First-principles data

At the HSE06+D3(BJ) level, interstitial hydrogen near the interface between amorphous Al2O3 and monolayer WSe2 (0.4 Å from interface 2 on the monolayer WSe2 side, q = +1: bonded to 1 O, q = -1: bonded to 1 Al) (remark: one site in one model; one charge is only metastable; includes a wider rearrangement of the stack; not converged with the cell's size; its depth differs with its charge; this method missed its lab check; includes rebonding) shows a frozen-geometry 0 → +1 transition level above the valence-band top of monolayer WSe2 of 0.17 eV, a relaxation energy after the vertical transition from charge 0 to +1 of 2.50 eV and a configuration coordinate displacement ΔQ for the +1/0 transition of 12.2 amu^½ Å.